Simulation summary

orthorhombic Al1 N4 Sc1 Y2 (Cmmm) by HSE06 → calculated bandgap energy 1.45 eV
tetragonal Al4 Co1 Cu3 (P4/mmm) by MACE-MPA-0 (machine-learned potential) → stiffness matrix element C44 76.47 GPa, ν_H 0.349, isotropic aggregate V_P 5.801 km/s, aggregate shear-wave velocity V_S 2.797 km/s, elastic Debye temperature θ_D 401.3 K
cubic Ag1 Hg1 La2 (Fm-3m) by r²SCAN → ΔE_f -0.42 eV per atom
trigonal Pd3 Pt2 Si4 (P3m1), on the lattice of Pt2Ni3Si4 by PBEsol → electronic density of states near the Fermi level (within about 0.2 eV) 0.378 states/eV per atom